First-principles data

sodium sulfate (No. 62) | DFT-r2SCAN | minimum S–O interatomic distance 1.48 Å | minimum Na–O interatomic distance 2.28 Å
Y2AuAs (No. 63) | DFT-r2SCAN | elastic stiffness constant C11 137 GPa | elastic stiffness constant C12 38.1 GPa | elastic stiffness constant C13 77.0 GPa | elastic stiffness constant C22 138 GPa | elastic stiffness constant C23 56.2 GPa | elastic stiffness constant C33 140 GPa
TlMnAs3S6 (No. 159) | r2SCAN shifted to the HSE06 gap | refractive index at 589 nm (E ⊥ c) 2.64 | refractive index at 589 nm for light polarized along c 3.01
LaCeSe2S (Cmcm) | r2SCAN+rVV10 | magnetic moment 0.20 μB/atom
MgV3Ru4 (P4/mmm) | DFT-r2SCAN | μ_0M_s 0.076 T | DOS spin polarization at E_F 22 %
TmHIBr (No. 160) | DFT-HSE06 (remark: 4f levels left out) | calculated energy gap 4.09 eV
SrAgIn5 (No. 123) | DFT-r2SCAN | Sr-site V_zz 0.61 ×10²¹ V/m² | η_Q(Sr) 0.00 | Sr quadrupolar coupling constant C_Q (absolute value) 4.52 MHz | Sr NQR frequency ν_NQR (highest line) 0.753 MHz
ZrTiPdCu (No. 99) | DFT-r2SCAN | B_0 140 GPa
Zr2Ni3Si4 (No. 64) | DFT-r2SCAN | elastic stiffness constant C11 302 GPa | elastic stiffness constant C12 107 GPa | elastic stiffness constant C13 120 GPa | elastic stiffness constant C22 339 GPa | elastic stiffness constant C23 106 GPa | elastic stiffness constant C33 356 GPa
CaScGa2 (No. 38) | DFT-r2SCAN | per-atom electron population of the occupied Sc(3d) states 1.6 | Sc 3d-band center vs. E_F (occupied states) -1.15 eV | per-atom electron population of the occupied Ga(4s) states 1.3 | Ga 4s-band center vs. E_F (occupied states) -6.05 eV | per-atom electron population of the occupied Ga(4p) states 2.8 | Ga 4p-band center vs. E_F (occupied states) -1.76 eV
PbSnTe2 (No. 123) | r2SCAN+rVV10 | hole effective mass in the ab plane 0.039 m_0 | effective hole mass along the crystallographic c axis 0.038 m_0 [experiment: Pb0.50Sn0.50Te (alloy): hole mass 0.385 m_e (4.5e+20 carriers per cm³, 77 K, electric susceptibility mass, p-type, infrared reflectivity)]
Ba2AlGe (No. 11) | DFT-r2SCAN | per-atom electron population of the occupied Ge(4p) states 3.8 | Ge 4p-band center vs. E_F (occupied states) -1.81 eV
Ba3Mn2O5F2 (No. 139) | r2SCAN+U | magnetic moment 0.00 μB/atom
Li4GaCr3O8 (No. 10) | r2SCAN+U shifted to the HSE06 gap | RI (λ = 589 nm, ⊥ ab plane) 1.91 | refractive index along the b axis at 589 nm 2.04 | refractive index for 589 nm light polarised parallel to the a-axis 2.04
FeZn (No. 51) | DFT-r2SCAN | magnetic moment 0.00 μB/atom
Pd5Pt6Al (No. 65) | DFT-r2SCAN | volume per atom 14.9 Å^3/atom
TiTa2Rh (No. 99) | DFT-r2SCAN | ρλ product along the least favorable axis 20.6 ×10⁻¹⁶ Ω m²
Na-ordered γ-NaCo2O4 | r2SCAN+U | per-atom electron population of the occupied Co(3d) states 7.0 | centre of gravity of the occupied Co 3d states with respect to the top of the valence band -2.84 eV | per-atom electron population of the occupied O(2p) states 4.9 | centre of gravity of the occupied O 2p states with respect to the top of the valence band -3.22 eV
Mg3HfPd4 (I4/mmm) | DFT-r2SCAN | elastic stiffness constant C11 181 GPa | elastic stiffness constant C12 64.7 GPa | elastic stiffness constant C13 103 GPa | elastic stiffness constant C33 128 GPa | elastic stiffness constant C44 52.6 GPa | elastic stiffness constant C66 20.5 GPa
Ba3RhPd (No. 11) | DFT-r2SCAN | elastic stiffness constant C11 37.2 GPa | elastic stiffness constant C12 25.3 GPa | elastic stiffness constant C13 17.5 GPa | elastic stiffness constant C22 51.7 GPa | elastic stiffness constant C23 27.5 GPa | elastic stiffness constant C33 28.6 GPa
In2SiSeS2 (No. 12) | r2SCAN+rVV10 | m_h* along b 0.24 m_0 | effective mass of holes at 8° to the c-axis 0.92 m_0 | hole effective mass at 8 degrees from the direction perpendicular to the bc plane 4.1 m_0
Y4MnGe8 (No. 25) | DFT-r2SCAN | ⟨V_Bader⟩(Y) 15.8 Å³ | ⟨V_Bader⟩(Mn) 14.1 Å³ | ⟨V_Bader⟩(Ge) 24.1 Å³
Ba2Bi2Si4O13 (No. 15) | DFT-r2SCAN | ΔH_f -2.75 eV/atom
La3NBr6 (No. 61) | r2SCAN+rVV10 | N-site V_zz 0.65 ×10²¹ V/m² | η_Q(N) 0.50 | N quadrupolar coupling constant C_Q (absolute value) 0.323 MHz | N NQR frequency ν_NQR (highest line) 0.283 MHz